Computed values

Task: estimate the PET-OMat-S (machine-learned potential) result for LaCuZn2Al in Imm2.
Answer: bulk modulus 71 GPa

Task: estimate the EAM (force field) result for Zr6PtPd in Pm-3.
Answer: bulk modulus 111 GPa